Simulation summary

compound, symmetry, method, mixing energy relative to ZnS and ZnO in the F-43m structure [meV atom⁻¹]
Zn4S3O, "P-43m, #215", PET-OMAD-S (machine-learned potential), 63.75